Within r2SCAN meta-GGA, Au6ZnGa2 in C2/m is found to have a number of 5d electrons per gold atom in filled states of 9.7, a normalized first moment of the occupied Au 5d projected density of states about EF of -4.66 eV, a number of 3d electrons per zinc atom in filled states of 10, a normalized first moment of the occupied Zn 3d projected density of states about EF of -7.53 eV, a number of 4s electrons per gallium atom in filled states of 1.4 and a normalized first moment of the occupied Ga 4s projected density of states about EF of -6.46 eV.

Ti2VNi12Al in P-6m2 was studied in r2SCAN meta-GGA, where its number of 3p electrons per aluminum atom in filled states equals 2.6 and its normalized first moment of the occupied Al 3p projected density of states about EF equals -4.43 eV.

LiInNpBr₆ in P-31c was studied in r²SCAN+U, where its number of 4p electrons per bromine atom in filled states equals 5.3 and its normalized first moment of the occupied Br 4p projected density of states about the VBM equals -2.31 eV.

Within r2SCAN meta-GGA, ScB₃O₆ in C2 is found to have a number of 3d electrons per scandium atom in filled states of 1.1, a normalized first moment of the occupied Sc 3d projected density of states about the VBM of -2.75 eV, a number of 2p electrons per boron atom in filled states of 1.1, a normalized first moment of the occupied B 2p projected density of states about the VBM of -4.86 eV, a number of 2p electrons per oxygen atom in filled states of 4.9 and a normalized first moment of the occupied O 2p projected density of states about the VBM of -2.85 eV.